Calculated properties

compound	case	theory	remark	log10 of the reverse rate constant in s⁻¹ (250 °C)
bare W(110)	reaction C5H15N2Si* → CH3* + C4H12N2Si* at a full inhibitor layer of tris(dimethylamino)(methyl)silane (bound by SiMe(NMe2)3 → SiC5H15N2* + C2H6N*; 1.3 per nm²), 1.48 nm² cell	transition-state theory on optB88-vdW//r2SCAN+rVV10	r2SCAN+rVV10 missed its lab check on layers' densities and losses; a higher saddle may lie on the way; the products may lie far above their lowest places; with estimated vibrations	12.1